Simulation summary

| Compound | Space group | System | Theory | Result |
|---|---|---|---|---|
| TiYSi | F4̄3m, No. 216 | double counting: fixed, bands: r2scan, kelvin: 600 | r2SCAN+DMFT at 600 K with a fixed double counting, paramagnetic | DMFT instantaneous local magnetic moment 1.874 μ_B |
| zinc manganite | I4₁/amd, No. 141 | - | PBEsol+DMFT at 600 K | magnetic-ion contribution to the states at the poorer edge of that gap 61 % |